Simulation summary

When the etch step (*O)2SiF2 + CHF3(g) → (*O)SiF3 + *OCHF2 (CHF3 breaking the Si-O back bond) on α-quartz SiO2(0001) surface with 9.7 F atoms/nm² (A_cell = 1.44 nm²) is calculated with HSE06-D3(BJ)//r2SCAN+rVV10 with a ωB97M-V cluster correction (remark: not checked against measurements), the adsorption energy before reaction (negative if bound) is -0.16 eV and the reaction energy (from the separated reactants to the product) is 1.31 eV.

When the ligand transfer O* + Hacnac → O-H* + acnac* (acnac = 4-iminopent-2-en-2-olate), which hands acnac to a top Mo atom (originally bonded to 6 O) on bare alpha-MoO3(010) (1.29 nm² slab cell) is calculated with rev-vdW-DF2//r2SCAN+rVV10 (remark: not checked against measurements; its electronic state is in doubt; the slab may be too thin), the adsorption energy before reaction (negative if bound) is -0.61 eV.

We ran HSE06-D3(BJ)//r2SCAN+rVV10 on the reaction GeH3SiH3(g) → GeH2SiH3* + H* (dissociative adsorption) at two neighbouring rebonded atoms at a step's foot (bare Si and bare Si) on otherwise H-covered Si(001)-2×1 with rebonded SB steps (4.73 nm² cell) (remark: not checked against measurements) and found that its adsorption energy before reaction (negative if bound) is -0.65 eV and its reaction energy (from the separated reactants to the product) is -2.92 eV.

We ran ωB97M-V//r2SCAN+rVV10 on the reaction NH3(g) + H* → NH2* + H2(g) (exchange with a surface group; the molecule's H atom bonds to the surface group's H atom, and the rest of the molecule stays on the surface) at a surface Al atom on H-covered AlN(0001) (H on three top atoms in four, 1.00 nm² cell) (remark: not checked against measurements) and found that its adsorption energy before reaction (negative if bound) is -2.73 eV, its reaction energy (from the separated reactants to the separated products) is -1.50 eV, its reaction energy (from the separated reactants to the adsorbed products, before desorption) is -1.90 eV and its desorption energy of the gaseous product is 0.40 eV.

When the etch step (*Ge)2(*GeBr)GeBr + Br2(g) → (*Ge)2GeBr2 + *GeBr2 (Br2 breaking the Ge-Ge dimer bond) on germanium (100) surface in the 2×1 reconstruction with one bromine atom at each end of every dimer (A_cell = 1.28 nm²) is calculated with r2SCAN+rVV10 (remark: not checked against measurements), the adsorption energy before reaction (negative if bound) is -0.26 eV and the reaction energy (from the separated reactants to the product) is -0.50 eV.

When the etch step CH3Cl(g) → CH3 (on 1 O) + Cl (on 1 Al) (CH3Cl breaking its C-Cl bond) on bare alpha-Al2O3(0001) (1.37 nm² slab cell) is calculated with HSE06-D3(BJ)//r2SCAN+rVV10 (remark: not checked against measurements), the adsorption energy before reaction (negative if bound) is -1.00 eV and the reaction energy (from the separated reactants to the product) is -1.93 eV.

When the etch step COF2(g) → COF (on 1 O and 1 Zn) + F (on 2 Zn) (COF2 breaking its C-F bond) on clean wurtzite ZnO(10-10) surface (A_cell = 1.34 nm²) is calculated with rev-vdW-DF2//r2SCAN+rVV10 (remark: not checked against measurements; the path starts from an adduct), the adsorption energy before reaction (negative if bound) is -1.20 eV.

We ran r2SCAN+rVV10 on the etch step SOCl2(g) → Cl (on 1 Ti) + SOCl (on 1 O and 1 Ti) (SOCl2 breaking its S-Cl bond) on bare (101)-oriented anatase TiO2 surface (A_cell = 1.16 nm²) (remark: not checked against measurements) and found that its adsorption energy before reaction (negative if bound) is -0.83 eV and its reaction energy (from the separated reactants to the product) is -1.34 eV.

We ran r2SCAN+rVV10 on the etch step HF(g) → F (on 1 Al) + H (on 1 Al and 2 Ru) (HF breaking its H-F bond) on (110)-oriented RuAl with a clean surface (1.00 nm² slab cell) (remark: not checked against measurements; r2SCAN+rVV10's magnetism here may be an artefact) and found that its adsorption energy before reaction (negative if bound) is -0.34 eV and its reaction energy (from the separated reactants to the product) is -1.81 eV.

When the ligand transfer F* + BCl3 → Cl* + BFCl2, which hands Cl to a top In atom (originally bonded to 3 O and 3 F) on fluorine-terminated bixbyite-type In2O3(111) with a F surface density of 3.4 nm⁻² (1.78 nm² slab cell) is calculated with HSE06-D3(BJ)//r2SCAN+rVV10 (remark: not checked against measurements), the adsorption energy before reaction (negative if bound) is -1.96 eV, the reaction energy (from the separated reactants to the separated products) is -1.11 eV, the reaction energy (from the separated reactants to the adsorbed products, before desorption) is -1.37 eV and the desorption energy of the gaseous product is 0.25 eV.

We ran rev-vdW-DF2//r2SCAN+rVV10 on the reaction SiHCl3(g) → SiHCl2* + Cl* (dissociative adsorption; SiHCl2 goes to the Ge atom and Cl to the Si atom) at two neighbouring rebonded atoms at a step's foot (bare Si and bare Ge) on Si(001)-(2×1) with SB steps having rebonded edges and H passivation away from the reaction site (in-plane supercell area 4.73 nm²) (remark: not checked against measurements) and found that its adsorption energy before reaction (negative if bound) is -0.63 eV and its reaction energy (from the separated reactants to the product) is -2.27 eV.

When the etch step (*Si)3CH + HF(g) → (*Si)2CH2 + *SiF (HF breaking the C-Si back bond) on 4H-SiC(000-1) with a monolayer of H (one on each outermost C atom) (A_cell = 0.98 nm²) is calculated with HSE06-D3(BJ)//r2SCAN+rVV10 with a ωB97M-V cluster correction (remark: not checked against measurements; on the hexagonally stacked one of this polytype's two terraces), the adsorption energy before reaction (negative if bound) is -0.17 eV.

We ran r2SCAN+rVV10 on the reaction PH3(g) → PH2* + H* (dissociative adsorption; PH2 goes to the Ga atom and H to the P atom) at two bonded surface atoms (bare Ga and bare P) on adsorbate-free GaP(110) (A_cell = 1.25 nm²) (remark: not checked against measurements) and found that its adsorption energy before reaction (negative if bound) is -0.88 eV and its reaction energy (from the separated reactants to the product) is -0.86 eV.

We ran HSE06-D3(BJ)//r2SCAN+rVV10 on the reaction AsH3(g) → AsH2* + H* (dissociative adsorption; AsH2 goes to the Ga atom and H to the As atom) at the two atoms of one dimer (bare Ga and bare As) on bare GaAs(001)-c(4×4)α (for the centre dimer of a block in a cell of 1.28 nm²) (remark: not checked against measurements) and found that its adsorption energy before reaction (negative if bound) is -0.80 eV and its reaction energy (from the separated reactants to the product) is -0.80 eV.

We ran rev-vdW-DF2//r2SCAN+rVV10 on the etch step NF3(g) → F (on 1 Ir) + NF2 (on 1 Ir) (NF3 breaking its N-F bond) on (110)-oriented IrO2 with a clean surface (1.20 nm² slab cell) (remark: not checked against measurements) and found that its adsorption energy before reaction (negative if bound) is -1.09 eV.

When the ligand transfer F* + In(CH3)3 → CH3* + InF(CH3)2, which hands CH3 to a top La atom (originally bonded to 9 F) on (0001) LaF3 (1.33 nm² slab cell) is calculated with HSE06-D3(BJ)//r2SCAN+rVV10 (remark: not checked against measurements), the adsorption energy before reaction (negative if bound) is -1.13 eV and the reaction energy (from the separated reactants to the separated products) is 1.66 eV.